Calculated properties

Task: estimate the r²SCAN+rVV10 result for wurtzite AlN alloyed with Li and Ta at 4.17% and 4.17% of the cation sites, respectively (no applied stress, one quasirandom Al₄₄Li₂Ta₂N₄₈ supercell, single-domain homogeneous reversal by way of the h-BN-type structure).
Answer: average anion displacement relative to the cations 1.155 Å and effective charge per anion over the polarisation reversal path -2.98 e

Q: What does r²SCAN+rVV10 give for polar orthorhombic (Pca21) HfO2 with Y on 6.25% of the cation sites and Ta on 6.25% of the cation sites ((001) film at -2% biaxial strain, one quasi-random Hf28Y2Ta2O64 cell, uniform polarization reversal with oxygen crossing the cation planes, through Pbcm)?
A: The average anion displacement relative to the cations is 0.685 Å and the effective charge per anion over the polarisation reversal path is -1.98 e.

Q: What does r²SCAN+rVV10 give for HfO₂:(Y,W) in the polar Pca2₁ phase, on 6.25% and 3.12% of cation sites respectively (no applied stress, Hf₂₉Y₂WO₆₄ quasirandom supercell (one configuration), homogeneous reversal via polar-spacer layer interchange)?
A: The average anion displacement relative to the cations is 0.570 Å and the effective charge per anion over the polarisation reversal path is -1.95 e.

Task: estimate the r²SCAN+rVV10 result for Y-substituted polar orthorhombic HfO₂ with Y on 6.25% of cation sites and 1.56% of the O sites vacant to compensate it (ε = +1% (biaxial), (001) film, Hf₃₀Y₂O₆₃ SQS supercell, uniform P reversal, spacer and polar layers trading places).
Answer: average anion displacement relative to the cations 0.518 Å and effective charge per anion over the polarisation reversal path -1.91 e

Q: What does r²SCAN+rVV10 give for Er-substituted polar orthorhombic ZrO₂ with Er on 6.25% of cation sites and 1.56% of the O sites vacant to compensate it (ε = +2% (biaxial), (001) film, Zr₃₀Er₂O₆₃ SQS supercell, uniform P reversal, spacer and polar layers trading places)?
A: The average anion displacement relative to the cations is 0.485 Å and the effective charge per anion over the polarisation reversal path is -1.88 e.

Q: What does r²SCAN+rVV10 give for orthorhombic Pca2_1 ZrO₂:Mg (3.12% of cation sites) with compensating vacancies on 1.56% and additional uncompensated vacancies on 1.56% of the O sites (no applied stress, Zr₃₁MgO₆₂ quasirandom supercell (one configuration), homogeneous reversal via polar-spacer layer interchange)?
A: The average anion displacement relative to the cations is 0.546 Å and the effective charge per anion over the polarisation reversal path is -2.02 e.

Q: What does r²SCAN+rVV10 give for wurtzite GaN alloyed with Mg and Sn at 12.5% and 12.5% of the cation sites, respectively (no applied stress, one quasirandom Ga₃₆Mg₆Sn₆N₄₈ supercell, single-domain homogeneous reversal by way of the h-BN-type structure)?
A: The average anion displacement relative to the cations is 1.272 Å and the effective charge per anion over the polarisation reversal path is -2.98 e.

Task: estimate the r²SCAN+rVV10 result for ZrO₂:(Ge,Ti) in the polar Pca2₁ phase, on 6.25% and 6.25% of cation sites respectively (no applied stress, Zr₂₈Ge₂Ti₂O₆₄ quasirandom supercell (one configuration), homogeneous reversal via polar-spacer layer interchange) (remark: the polar phase is strongly distorted).
Answer: average anion displacement relative to the cations 0.357 Å and effective charge per anion over the polarisation reversal path -1.95 e

Q: What does r²SCAN+rVV10 give for Se-substituted polar orthorhombic HfO₂ (Pca2_1) with Se on 3.12% of the anion sites (stress-free Hf₃₂O₆₂Se₂ supercell, uniform ferroelectric switching through the tetragonal phase) (remark: the tetragonal structure is distorted)?
A: The average anion displacement relative to the cations is 0.669 Å and the effective charge per anion over the polarisation reversal path is -1.94 e.

Task: estimate the r²SCAN+rVV10 result for polar orthorhombic (Pca21) ZrO2 with N on 1.56% of the anion sites and F on 1.56% of the anion sites (stress-free, Zr32O62NF cell, uniform polarization reversal with oxygen crossing the cation planes, through Pbcm).
Answer: average anion displacement relative to the cations 0.701 Å and effective charge per anion over the polarisation reversal path -1.99 e

Task: estimate the r²SCAN+rVV10 result for wurtzite AlN with 8.33% Si on the cation sublattice and 8.33% C on the anion sublattice (no applied stress, one quasirandom Al₄₄Si₄C₄N₄₄ supercell, single-domain homogeneous reversal by way of the h-BN-type structure).
Answer: average anion displacement relative to the cations 1.177 Å and effective charge per anion over the polarisation reversal path -3.04 e

Q: What does r²SCAN+rVV10 give for wurtzite GaN alloyed with Zn and Ge at 4.17% and 4.17% of the cation sites, respectively (no applied stress, one quasirandom Ga₄₄Zn₂Ge₂N₄₈ supercell, single-domain homogeneous reversal by way of the h-BN-type structure)?
A: The average anion displacement relative to the cations is 1.277 Å and the effective charge per anion over the polarisation reversal path is -2.97 e.

Q: What does r²SCAN+rVV10 give for wurtzite AlN with Be on 12.5% of the cation sites and Ti on 12.5% of the cation sites (stress-free, one quasi-random Al36Be6Ti6N48 cell, uniform polarization reversal through the layered hexagonal structure)?
A: The average anion displacement relative to the cations is 1.115 Å and the effective charge per anion over the polarisation reversal path is -2.98 e.

Task: estimate the r²SCAN+rVV10 result for Ce-substituted Pca2₁ HfO₂, 12.5% of cation sites (film orientation (111), biaxial strain 0%, one Hf₂₈Ce₄O₆₄ SQS, switching path: uniform, via Pbcm, oxygen through the cation planes).
Answer: average anion displacement relative to the cations 0.741 Å and effective charge per anion over the polarisation reversal path -2.05 e

Q: What does r²SCAN+rVV10 give for HfO₂:(Al,V) in the polar Pca2₁ phase, on 3.12% and 3.12% of cation sites respectively (no applied stress, Hf₃₀AlVO₆₄ quasirandom supercell (one configuration), homogeneous reversal via polar-spacer layer interchange)?
A: The average anion displacement relative to the cations is 0.504 Å and the effective charge per anion over the polarisation reversal path is -1.94 e.

Task: estimate the r²SCAN+rVV10 result for wurtzite GaN with Zn on 25% of the cation sites and Ge on 25% of the cation sites (stress-free, one quasi-random Ga24Zn12Ge12N48 cell, uniform polarization reversal through the layered hexagonal structure).
Answer: average anion displacement relative to the cations 1.288 Å and effective charge per anion over the polarisation reversal path -2.96 e

Task: estimate the r²SCAN+rVV10 result for polar orthorhombic (Pca21) ZrO2 with Sr on 3.12% of the cation sites, compensating vacancies on 1.56% of the O sites and uncompensated vacancies on 3.12% of the O sites (stress-free, one quasi-random Zr31SrO61 cell, uniform polarization reversal through the tetragonal structure).
Answer: average anion displacement relative to the cations 0.513 Å and effective charge per anion over the polarisation reversal path -1.98 e

Q: What does r²SCAN+rVV10 give for HfO₂:(Sc,V) in the polar Pca2₁ phase, on 6.25% and 6.25% of cation sites respectively (zero stress, single Hf₂₈Sc₂V₂O₆₄ SQS, homogeneous polarization switching via the tetragonal phase) (remark: the tetragonal structure is distorted)?
A: The average anion displacement relative to the cations is 0.490 Å and the effective charge per anion over the polarisation reversal path is -1.89 e.

Task: estimate the r²SCAN+rVV10 result for Ce-substituted Pca2₁ HfO₂, 6.25% of cation sites (film orientation (001), biaxial strain +3%, one Hf₃₀Ce₂O₆₄ SQS, switching path: uniform, via Pbcm, oxygen through the cation planes).
Answer: average anion displacement relative to the cations 0.769 Å and effective charge per anion over the polarisation reversal path -2.13 e

Task: estimate the r²SCAN+rVV10 result for wurtzite AlN with Ca on 8.33% of the cation sites and Zr on 8.33% of the cation sites ((0001) film at -1% biaxial strain, one quasi-random Al40Ca4Zr4N48 cell, uniform polarization reversal through the layered hexagonal structure).
Answer: average anion displacement relative to the cations 1.190 Å and effective charge per anion over the polarisation reversal path -2.97 e

Q: What does r²SCAN+rVV10 give for Hf₀.₅Zr₀.₅O₂:(Ca,Ta) in the polar Pca2₁ phase, on 6.25% and 12.5% of cation sites respectively (no applied stress, Hf₁₃Zr₁₃Ta₄Ca₂O₆₄ quasirandom supercell (one configuration), homogeneous reversal via polar-spacer layer interchange)?
A: The average anion displacement relative to the cations is 0.569 Å and the effective charge per anion over the polarisation reversal path is -1.96 e.

Task: estimate the r²SCAN+rVV10 result for polar orthorhombic Hf₀.₅Zr₀.₅O₂ (space group Pca2_1) with 6.25% of the cations replaced by Al and 3.12% of the anions replaced by H (no applied stress, Hf₁₅Zr₁₅Al₂O₆₂H₂ quasirandom supercell (one configuration), homogeneous reversal via polar-spacer layer interchange).
Answer: average anion displacement relative to the cations 0.486 Å and effective charge per anion over the polarisation reversal path -1.92 e

Q: What does r²SCAN+rVV10 give for polar orthorhombic ZrO₂ (space group Pca2₁) ((101)-oriented layer strained biaxially by +3%, whole-crystal polarization flip in which oxygen goes through the planes of metal atoms, by way of Pbcm)?
A: The average anion displacement relative to the cations is 0.796 Å and the effective charge per anion over the polarisation reversal path is -2.05 e.

Q: What does r²SCAN+rVV10 give for wurtzite Al0.67Sc0.33N with Si on 4.17% of the cation sites and C on 4.17% of the anion sites (stress-free, one quasi-random Al30Sc16Si2C2N46 cell, uniform polarization reversal through the layered hexagonal structure)?
A: The average anion displacement relative to the cations is 1.022 Å and the effective charge per anion over the polarisation reversal path is -3.06 e.